Formula & Space group & Theory & Result \\
\hline
CaIrSn & P4/nmm & r2SCAN+rVV10 & mean Bader basin volume (Ca) 14.6 Å³; mean Bader basin volume (Ir) 23.2 Å³; mean Bader basin volume (Sn) 30.5 Å³ \\
Sr₆AsN₂I₃ & C2/m, No. 12 & r2SCAN+rVV10 & energy above hull 29 meV/atom; cohesive energy 3.83 eV/atom; density 4.76 g/cm³; formation energy with spin-orbit coupling -1.433 eV/atom \\
RhAuZn₆ & Fmmm, No. 69 & r2SCAN & volume 14.3 Å³ per atom \\
8H-BaMnO3 & P63/mmc & r2SCAN+U & distance to the next valence band of its spin 0.00 eV \\